{"compound": "cesium rubidium telluride (Cs3RbTe2)", "space_group": "P-4m2", "system": "(001) biaxial strain, ε = -1.5%", "method": "DFT (LDA)", "volume per atom [A^3/atom]": 51.5}
{"compound": "gallium aluminum phosphide (GaAlP2)", "space_group": "Pmm2", "method": "DFT (LDA)", "volume per atom [A^3/atom]": 20.1}